Calculated properties

We ran r²SCAN on α-Fe2O3 in R-3c and found that its V_avg (vs. Li, lower cutoff 0.05 V) is 1.57 V, its Li storage capacity down to 0.05 V is 1007 mAh/g and its relative volume change upon reaction with lithium down to 0.05 V is 91 %.
When W3O8 in Cmmm is calculated with r²SCAN, the V_avg (vs. Li, lower cutoff 0.05 V) is 1.40 V, the Li storage capacity down to 0.05 V is 631 mAh/g and the relative volume change upon reaction with lithium down to 0.05 V is 90 %.